According to r²SCAN+rVV10, the etch step (*Si)(*SiF)SiF2 + HF(g) → (*Si)SiF3 + *SiHF (HF breaking the Si-Si chain bond; once the site has reacted with 1 F2) on F-terminated Si(110) (one F per surface Si atom) (in-plane cell area of 1.25 nm²) has a ZPE correction to the activation energy from the adsorbed state of -0.10 eV, a ΔE_ZPE of the transition state vs. separated reactants of -0.04 eV, a zero-point vibrational energy (ZPVE) correction to the pre-reaction adsorption energy of 0.06 eV and a ZPE correction to ΔE_rxn (product relative to separated reactants) of 0.07 eV.
At the PBE0-D3(BJ)/SMD//B3LYP-D4 level, the aqueous cleavage of the Si-N bond of Si(OSi(OH)3)(OH)2-NHSiH3 (a cluster model of nitride with silica on it) by F⁻ (associative pathway, 3 additional explicit waters, etchant concentration 1 mol/L) (remark: this method missed its lab check; ωB97M-V's Si-N barriers are far below those from measured etch rates) shows a free energy of activation ΔG_act (25 °C, max. rise from reactants or any prior minimum) of 55.8 kJ/mol and a log10(k_Eyring/s⁻¹) per bond at 25 °C with 1 mol/L etchant of 3.0.
At the GGA-PBEsol level, (Sc, Nb) co-doped monoclinic HfO2 (P21/c) with 12.5% Sc and 12.5% Nb on the cation sites (fully relaxed Hf24Sc4Nb4O64 supercell, one special quasi-random structure) (remark: not checked against measurements) shows an average ion-clamped dielectric constant ε∞ of 5.22.
At the r²SCAN level, a Ga atom (bonded to 4 O at 1.77 to 2.00 Å) in low-density a-InGaZnO4 (ρ = 4.75 g/cm³) (no defects, quench #3) (remark: such values missed their lab check; a learned potential made the glass) shows a quadrupole interaction constant C_Q of the ⁷¹Ga nucleus of 28.1 MHz and an electric field gradient asymmetry parameter of 0.83.
At the r²SCAN+rVV10//rev-vdW-DF2 level, CH3C(CH)OH on Ni/Si-terminated NiSi(111) (remark: the same calculation in rev-vdW-DF2 missed its lab check) shows a formation energy referenced to gas-phase CH4, H2O and H2 of 2.33 eV.
At the optB88-vdW//rev-vdW-DF2 level, the (111) surface of Ni2Si (Pnma) (outer planes as cut: Ni2/Si/Si/Ni at depths of 0.0/0.2/0.4/1.0 Å, axes: 5.0 × 3.7 × 7.0 Å) (remark: not checked against measurements) shows a WF of 4.86 eV. Experiment gives Ni2Si (Pnma) a work function of 4.9 eV.
At the ωB97X-D3(BJ) level, gaseous SnCl4(py)⁻ (doublet, anion of: tetrachloro(pyridine)tin) shows a shortest centre–ligand Sn–Cl bond distance of 2.388 Å, a maximum Sn–Cl distance (central atom to ligand) of 2.520 Å, a Sn–N distance of 2.725 Å, a minimum Cl-Sn-Cl angle of 97 °, a maximum Cl-Sn-Cl angle of 155 ° and a smallest Cl–Sn–N valence angle of 80 °.
At the LDA on r²SCAN+rVV10 geometries level, a polar o-phase (Pca21) HfO2 (001) film with 6 layers of metal ions and vacuum on both sides (polar c axis, 2 H2O adsorbed on each surface per 26 Å² cell, surfaces labeled by the as-cut polarization) (remark: not checked against measurements; the film left that phase as it relaxed, and what it became depends on the search) shows a slab energy in excess of the bulk crystal and free H2O at 0 K, divided by the total area of both surfaces of -0.726 J/m2 and an excess energy over the bulk monoclinic (P21/c) polymorph and free H2O molecules at 0 K of -149.4 meV per cation.
According to scalar-relativistic MP2, a neutral Ru atom interacting with a neutral Rh atom in vacuum (lowest-energy state found, separate α and β spatial orbitals) (remark: unlike r2SCAN's) has a number of spin-up minus spin-down electrons with the atoms 0.6 Å apart of 3 and a number of spin-up minus spin-down electrons with the atoms 0.8 Å apart of 5.
At the LDA on r²SCAN geometries level, glide on (111) with slip vector 1/2[1-10] in NSc (Fm-3m, cubic) (remark: not checked against measurements) shows a γus (normal relaxation only) of 2946 mJ/m².
According to PBEsol on rescaled r²SCAN geometries, a substrate-free layer, 1.84 nm thick, parallel to the (111) plane of CoSi2 (Fm-3m, cubic) (atomic layers: 18, termination: Si on Co (both surfaces), as-cut outer layer spacing: 0.77 Å, adsorbate: H (ordered, top surface), coverage: 8.2 atoms/nm²) (remark: this method missed its lab check on elements' work functions) has a mean work function φ (upper and lower surfaces) of 4.71 eV.
According to r²SCAN, a pair made of C substituting for O and C substituting for O in alpha-Al2O3 (R-3c, rhombohedral) (charge -2, C1 symmetry, local vibrational mode: the 2nd highest of 2 found about its light atoms, shared by the defect's C and C) (remark: its lab check passed, but had no case like this) has a change in harmonic wavenumber when both of the defect's carbon-12 atoms are replaced by carbon-13 of -24.7 cm^-1.
At the r²SCAN+rVV10 level, the ligand transfer F* + Hacac → acac* + HF, which hands acac to a top Ga atom (originally bonded to 3 F and 2 O) on fluorinated β-Ga2O3(010), with 11.6 F per nm² (1.37 nm² cell) (remark: the surface is metastable, as it has a lower form) shows a ΔZPE_ads (before reaction) of 0.02 eV and a difference in zero-point vibrational energy between the separated products and the separated reactants of -0.10 eV.
At the transition-state theory on optB88-vdW//r²SCAN+rVV10 level, the reaction Ru(tmm)(CO)3 → Ru(tmm)(CO)2* + CO* (Ru(tmm)(CO)3 = tricarbonyl(trimethylenemethane)ruthenium) at a full inhibitor layer of methanethiol (bound by MeSH → CH3S* + ½ H2; 6.3 per nm²), less one molecule per cell, on bare Ru(0001) (1.57 nm² cell, gas at 10 Pa) (remark: not checked against measurements; from a constrained structure, not a true saddle; the inhibitors move aside, over an unknown barrier; the top may be a constrained point on the way into the layer; with estimated vibrations) shows a log10 of the forward rate constant from the adsorbed state (s⁻¹) at 250 °C of -2.4.
At the r²SCAN+rVV10 level, the band of the Si-N stretch of NH2 bonded to Si (mixed with the motion of the slab's own bonds; rock of NH2 bonded to Si; one mode per cell) at the reacting site after the step N-MoF5* + N2H4 → N-MoF4(NHNH2)* + HF (earlier: MoF6 binds at N-H and loses F as HF; one surface proton had also moved) on β-Si3N4(0001) with NH2 and NH coverages of 6.0 and 6.0 nm⁻² (simulation cell of 1.5 nm²) (remark: not checked against measurements; the product may have lower forms) shows an absolute IR intensity A per cell (E-field perpendicular to the surface) of 5.7 km/mol.
According to RPBE//rev-vdW-DF2, CH2CHCH2 adsorbed on Al/Ir-terminated IrAl(110) (remark: the same calculation in rev-vdW-DF2 missed its lab check) has an E_f (vs. CH4(g), H2(g)) of 3.01 eV.
According to rev-vdW-DF2, atomic Br adsorbed on bare Cu(111) (coverage 1.14 per nm²) (remark: the same calculation in r2SCAN+rVV10 missed its lab check) has an adsorption energy (negative if bound) of -3.09 eV and an E_ads (vs. ½ Br2) of -1.84 eV.
According to B3LYP-D4/C-PCM, the aqueous cleavage of the Si-O bond of Si(OSi(OH)3)(OH)2-OSi(OH)3 (a cluster model of SiO2) by H3PO4 (associative pathway, 3 additional explicit waters, etchant concentration 1 mol/L) (remark: this method missed its lab check) has a rise in G at 25 °C evaluated between the same two points as the ωB97M-V barrier of 52.8 kJ/mol.
According to rev-vdW-DF2//r²SCAN+rVV10, the reaction MoOF4 → MoF4* + O* at a full inhibitor layer of acetylacetone (enol) (bound by Hacac → C5H7O2* + ½ H2; 2.7 per nm²) on pristine W(110) (supercell area of 1.48 nm²) (remark: not checked against measurements; from a constrained structure, not a true saddle) has an ETS relative to the separated reactants of 0.81 eV and a ΔE‡ shift of the TS level by the inhibitor (inhibited − uninhibited, best site on each) of 4.39 eV.
At the r²SCAN level, an O vacancy holding one H in amorphous In-Ga oxide (In:Ga = 1:1) (remark: a learned potential made the glass; not checked against measurements) shows a site-to-site variation (standard deviation) of the reaction energy per H, vacancy (q = 0) filled from H2 gas to give the filled vacancy (q = +1), Fermi level at CBM of 0.41 eV and a site-to-site variation (standard deviation) of the reaction energy per H, vacancy (q = +2) filled from H2 gas to give the filled vacancy (q = +1), Fermi level at CBM of 0.49 eV.
At the CCSD(T) with measured sublimation enthalpies level, the reaction Rh(C2H4)2Cp(g) + 15/2 HCHO(g) → Rh(s) + 2 C2H4(g) + 15/2 CO(g) + 5 CH4(g) shows a ΔHr at 298 K of -5.27 eV.
At the harmonic transition-state theory on RPBE//rev-vdW-DF2 level, SiH3SiH2 dissociation into SiH3 and SiH2 on the Si-terminated (011) surface of MnP-type RhSi (lattice axes b < a < c) (remark: an adsorbate has partly split; the saddle has no imaginary mode on a rigid slab; the saddle is mainly another motion than the bond's breaking) shows a log10 of the forward rate coefficient in s⁻¹ at 200 °C of 8.3, a log10 of the forward rate coefficient in s⁻¹ at 300 °C of 9.1 and a log10 of the forward rate coefficient in s⁻¹ at 400 °C of 9.6.
At the PBE0-D3(BJ)//ωB97X-D3(BJ) level, the gas-phase dissociative electron attachment e⁻ + AlMe(tBu) → AlMe + tBu⁻ (remark: not checked against measurements) shows a 0 K thermochemical limit for the reaction of 1.59 eV.
At the B3LYP-D4/C-PCM with no outer waters level, the aqueous species Ce(HO2)(H2O)7³⁺ (distorted capped square antiprismatic, singlet, ligand bound by 1 O and 1 OH, protonated at coordinated O; ligand, in any protonation state: peroxide) shows a r(Ce–O_lig) of 2.157 Å, a bond length from Ce to the ligand's OH of 2.484 Å, a shortest cerium–water bond length of 2.459 Å and a length of the longest cerium–water bond of 2.529 Å.